DFT results

compound & system & functional & remark & ¹⁷⁷Hf isotropic hyperfine parameter a_iso [MHz] & dipolar ¹⁷⁷Hf hyperfine coupling constant T (A∥ = a_iso + 2T) [MHz] \\
\hline
ferroelectric orthorhombic HfO₂ & Hᵢ-Mg_Hf associate, charge 0, spin 1/2, about C1 symmetry, nucleus: Hf with 7 O at 2.02 to 2.24 Å, 2.24 Å from the atom with the most spin & DD-PBE0 on HSE06 geometries & this charge is never the stable one; the electron may be partly the host's own; the isotropic part lacks core polarization & -15.6 & 0.32 \\